Calculated properties

compound; symmetry; method; result
V2FeSi2; #12; r²SCAN; "nearest neighbours (Fe–Si) 2.16 Å; nearest neighbours (V–Si) 2.47 Å"
Mg3PN; #221; r²SCAN; "nearest neighbours (Mg–N) 2.08 Å; nearest neighbours (Mg–P) 2.94 Å"
Cu2HfSn; #194; r²SCAN; "nearest neighbours (Cu–Cu) 2.46 Å; nearest neighbours (Cu–Sn) 2.61 Å; nearest neighbours (Cu–Hf) 2.76 Å"
ordered Cs0.5K1.5MgSn; #6; r²SCAN; "nearest neighbours (Mg–Sn) 2.78 Å; nearest neighbours (K–Sn) 3.76 Å; nearest neighbours (K–K) 3.85 Å; nearest neighbours (Cs–K) 3.86 Å"
Ni6GaB2; #71; r²SCAN; "nearest neighbours (B–B) 1.81 Å; nearest neighbours (Ni–B) 2.00 Å; nearest neighbours (Ni–Ga) 2.32 Å"
AgCuS6; #12; r²SCAN+rVV10; "nearest neighbours (S–S) 2.01 Å; nearest neighbours (Cu–S) 2.28 Å; nearest neighbours (Ag–S) 2.55 Å"
Pd5AuIn6; #65; r²SCAN; "nearest neighbours (Pd–In) 2.78 Å; nearest neighbours (Au–In) 2.85 Å"
NaNi(CO3)2; #148; r²SCAN+U; "nearest neighbours (C–O) 1.28 Å; nearest neighbours (Ni–O) 2.02 Å; nearest neighbours (Na–O) 2.36 Å"